{"compound": "RuOs3GeSn3", "space_group": "P1", "method": "MACE-MPA-0 (machine-learned potential)", "Hill-averaged shear modulus G_H [GPa]": 75.35, "isotropic Young's modulus in the Voigt–Reuss–Hill (VRH) scheme [GPa]": 196.6, "frequency of the highest optical mode at Γ in the computed cell [cm^-1]": 230.6, "ΔE_mix vs. R3 Ru4GeSn3 and R3 Os4GeSn3 [meV per atom]": -3.564, "Poisson's ratio (Voigt–Reuss–Hill average)": 0.304, "longitudinal acoustic velocity (polycrystalline average) [km s⁻¹]": 4.431}
{"compound": "Ga3PSb2", "space_group": "I-4m2", "method": "PBEsol+D3", "remark": "doubtful: it includes the strain energy of another functional's geometry", "heat of formation [eV atom⁻¹]": -0.15}
{"compound": "PdNiSi2", "space_group": "Pmn21", "system": "(010) slab, 5.4 Å thin film", "method": "PBEsol", "surface energy [J/m²]": 1.94}
{"compound": "Nb2W2S7Se", "space_group": "Pm", "method": "LDA", "remark": "doubtful", "N(E) within ~0.4 eV of E_F [states/eV per atom]": 0.447}
{"compound": "AlIn4GaSe6", "system": "freestanding sheet", "method": "PBE", "remark": "doubtful: the cell and its end members may not have kept one structure", "enthalpy of mixing from the two-dimensional end members In5GaSe6 and Al5GaSe6 of the same structure type [meV per atom]": -0.726}
{"compound": "PbSe", "system": "(110) thin film, thickness of about 13 Å, with substitution of the outermost Pb by Cd", "method": "r2SCAN+rVV10", "ionization potential [eV]": 5.26}
{"compound": "ZrTiSiGe", "space_group": "Pm", "method": "PBE", "N(E) within ~0.4 eV of E_F [states/eV per atom]": 0.404}
{"compound": "CdHg5Se5S", "space_group": "Pm", "method": "PBE", "S–neighbour distance averaged over the 4 closest atoms [Å]": 2.615, "Se–neighbour distance averaged over the 4 closest atoms [Å]": 2.702}
{"compound": "SnSe2", "space_group": "I-42d", "system": "(110) slab, 22.3 Å thin film", "experiment": "SnSe2 (P-3m1): electron affinity 5.18 eV (n-type)", "method": "PW91", "electron affinity (EA) [eV]": 5.09}
{"compound": "HfSSe", "space_group": "Cm", "system": "neutral missing Hf atom (v_Hf) (next to 3 S and 3 Se), 27 atoms per supercell", "method": "r²SCAN", "calculated widest band gap in the vicinity of the Fermi level [eV]": 1.353, "calculated energy of the lowest unoccupied state relative to the highest occupied state [eV]": 1.353}
{"compound": "LiSrSbS3", "space_group": "P21/c", "system": "(001) slab, 12.1 Å thin film", "method": "HSE06@PBE", "electron affinity (EA) [eV]": 2.92}
{"compound": "VSb2", "space_group": "I4/mcm", "system": "(101) surface, 10.5 Å film", "method": "r²SCAN", "remark": "doubtful: it includes the strain energy of another functional's geometry", "surface energy [J/m²]": 0.69}
{"compound": "Co2HfSi2", "space_group": "I4/mmm", "method": "PBE", "N(E) within ~0.2 eV of E_F [states/eV per atom]": 0.501}
{"compound": "Hf2CoCu", "space_group": "P4/mmm", "system": "neutral missing Cu atom (v_Cu), pure-element reservoirs, 32-atom supercell", "method": "PBE", "remark": "doubtful: it includes the strain energy of another functional's geometry", "defect formation energy [eV]": 0.70}
{"compound": "TiGeO4", "space_group": "Pmn21", "method": "r²SCAN", "remark": "doubtful: it includes the strain energy of another functional's geometry", "heat of formation [eV atom⁻¹]": -2.59}
{"compound": "ordered Ge0.5Si0.5O2", "space_group": "I41md", "system": "(110) slab, 6.5 Å thin film", "method": "PBEsol", "ionization potential [eV]": 8.49}